compound & symmetry & method & transverse wave speed c_T in a polycrystalline solid [km s⁻¹] & Θ_D (elastic) [K] \\
\hline
Cs₅RbCl₂Br₄ & C2/m & MACE-MPA-0 (machine-learned potential) & 1.246 & 115.3 \\
Mg2SiGeSe6 & R3 & SevenNet-0 (machine-learned potential) & 1.716 & 205.0 \\
ordered Mg₀.₂Cd₀.₂Zn₀.₆Se & Imm2 & DFT (PBEsol) & 2.079 & 240.2 \\
NaMg₂InSe₃S & Cm & PET-OMAD-S (machine-learned potential) & 1.784 & 199.4 \\